First-principles data

[G0W0 from r2SCAN, before the exciton] K2HfO3 in P6_3/mcm, #193: computed G0W0 band gap without excitonic effects = 6.50 eV
[G0W0 from r2SCAN, before the exciton] Zn2SnS4 in I-42m: computed G0W0 band gap without excitonic effects = 3.27 eV
[G0W0 from r2SCAN, before the exciton] LiGeSbTe3 in P3m1: computed G0W0 band gap without excitonic effects = 1.11 eV
[G0W0 from r2SCAN, before the exciton] C20H4B2F10 in P-1, #2: computed G0W0 band gap without excitonic effects = 4.12 eV